Calculated properties

We ran PBEsol on CoAu2NiIn [P3m1, No. 156] and found that its volume is 16.7 Å³ per atom.